La3Y3P2As4 (C2, #5) (-1.5% uniaxial strain parallel to [010]) was studied in r2SCAN, where its computed band gap equals 0.0 eV.

Hf2Ti4NiSb (Pm) (+1.6% biaxial strain in the (100) plane) was studied in r2SCAN, where its longest distance from Ti to its first shell of neighbours equals 3.268 Å and its strain normal to the (100) plane equals -1.046 %.

Ag3NbS2Se2 (Cmm2) was studied in PBEsol, where its hole mass (harmonic mean over directions) equals 0.643 m_e, its shear modulus (Hill average) equals 13.69 GPa, its Young's modulus (Hill average) equals 35.35 GPa, its Poisson's ratio (Hill average) equals 0.291 and its longitudinal speed of sound in a polycrystal equals 3.077 km/s.

the molybdenum selenide MoSe2 (R-3m, #166) was studied in TASK, where its density of states within about 0.2 eV of the Fermi level equals 0.319 states/eV per atom.